Crystal & Space group & Method & Remark & Enthalpy of mixing ΔH_mix from the Cmcm end members SrO2 and BaO2 [meV per atom] \\
\hline
BaSrO4 & Amm2 & HSE06 & doubtful: the cell and its end members may not have kept one structure & 29.40 \\